Simulation summary

crystal & space group & system & method & shortest Fe···Fe pair distance d$_{min}$ [Å] \\
\hline
Be7FeCu8 & Fd-3m & far pair & DFT-r2SCAN & 4.694 \\
Mn$_7$FeAl$_8$ & Fd$\bar{3}$m, No. 227 & two solute atoms far from each other & DFT-PBEsol & 5.039 \\